Calculated properties

When 4H-germanium carbide (space group P6_3mc) (biaxially strained by -2% in the (0001) plane) is calculated with GFN1-xTB (tight binding), the hole mass (harmonic mean over directions) is 0.605 m_e, the energy relative to the unstrained cell is 12.45 meV/atom and the mean in-plane stress, positive in tension is -8.296 GPa.
We ran PET-OMat-S (machine-learned potential) on SrCaZrTiO6 (space group P4/n) (-2.4% uniaxial strain along [110]) and found that its energy relative to the unstrained cell is 5.891 meV/atom and its uniaxial stress, positive in tension is -6.201 GPa.
When antifluorite lithium selenide (space group Fm-3m) is calculated with MACE-MPA-0 (machine-learned potential) (remark: without LO-TO splitting), the highest zone-center phonon frequency is 340 cm-1.
We ran SevenNet-l3i5 (machine-learned potential) on CaMg3O8 (space group R-3) and found that its volume is 11 Å³/atom.
When tetragonal bismuth oxychloride (-1% strain applied along the [001] axis) is calculated with MACE-MPA-0+D3(BJ) (machine-learned potential), the energy relative to the unstrained cell is 0.242 meV/atom and the uniaxial stress, positive in tension is -0.428 GPa.
We ran HSE06 hybrid DFT on yttrium orthoaluminate (YAlO3) (space group R32) and found that its theoretical band gap is 5.9 eV.
When Ga2AlN3 (space group P3m1) (biaxially strained by +3% in the (0001) plane) is calculated with DFT (PBE), the mean electron effective mass is 0.17 m_e.
When Pt2CoVSi4 (space group Pm) is calculated with PET-OMat-S (machine-learned potential), the lowest optical phonon at the zone centre (negative if imaginary) is 85.68 cm⁻¹.